tetragonal (P42/nmc) HfO2 with Y on 12.5% of the cation sites, Ce on 6.25% of the cation sites and compensating vacancies on 3.12% of the O sites, stress-free, one quasi-random Hf26Y4Ce2O62 cell
functional: r2SCAN+rVV10
remark: the tetragonal cell is distorted, and is tetragonal only on average
Bader charge of Y (average): 2.25 e
Bader charge of Hf (average): 2.73 e
Bader charge of Ce (average): 2.41 e
Bader charge of O (average): -1.37 e

polar orthorhombic (Pca21) HfO2 with Y on 3.12% of the cation sites and Ta on 3.12% of the cation sites, zero external stress, random alloy modelled by one Hf30YTaO64 SQS
functional: r2SCAN+rVV10
Bader charge of Y (average): 2.25 e
Bader charge of Hf (average): 2.73 e
Bader charge of Ta (average): 3.04 e
Bader charge of O (average): -1.36 e

antipolar orthorhombic (Pbca) Hf0.5Zr0.5O2 with Y on 6.25% of the cation sites, Sc on 6.25% of the cation sites and compensating vacancies on 3.12% of the O sites, stress-free, one quasi-random Hf14Zr14Y2Sc2O62 cell
functional: r2SCAN+rVV10
Bader charge of Y (average): 2.25 e
Bader charge of Hf (average): 2.72 e
Bader charge of Zr (average): 2.68 e
Bader charge of Sc (average): 2.12 e
Bader charge of O (average): -1.36 e

3.12 cat.% Y + 3.12 cat.% Gd co-doped tetragonal HfO2 (P42/nmc) with compensating O vacancies on 1.56% of O sites, zero external stress, random alloy modelled by one Hf30YGdO63 SQS
functional: r2SCAN+rVV10
Bader charge of Y (average): 2.26 e
Bader charge of Hf (average): 2.74 e
Bader charge of Gd (average): 2.22 e
Bader charge of O (average): -1.37 e

antipolar orthorhombic (Pbca) Hf0.5Zr0.5O2 with Y on 6.25% of the cation sites and compensating vacancies on 1.56% of the O sites, clamped to the polar phase's (001) plane at +3% biaxial strain, in its own lowest orientation, one quasi-random Hf15Zr15Y2O63 cell
functional: r2SCAN+rVV10
Bader charge of Y (average): 2.24 e
Bader charge of Hf (average): 2.73 e
Bader charge of Zr (average): 2.68 e
Bader charge of O (average): -1.36 e

O-deficient, Y-doped monoclinic ZrO2 (P21/c), 6.25% of cation sites holding Y and 1.56% of O sites empty for charge neutrality, in-plane lattice fixed to the polar phase's (001) plane at +1% biaxial strain, most stable orientation of this phase, one Zr30Y2O63 special quasirandom structure
functional: r2SCAN+rVV10
Bader charge of Y (average): 2.24 e
Bader charge of Zr (average): 2.68 e
Bader charge of O (average): -1.35 e

(Y, Ta)-codoped t-ZrO2 (P42/nmc) with dopants on 6.25% and 6.25% of cation sites, respectively, in-plane lattice fixed to the polar phase's (001) plane at -2% biaxial strain, most stable orientation of this phase, one Zr28Y2Ta2O64 special quasirandom structure
functional: r2SCAN+rVV10
Bader charge of Y (average): 2.26 e
Bader charge of Zr (average): 2.70 e
Bader charge of Ta (average): 3.00 e
Bader charge of O (average): -1.34 e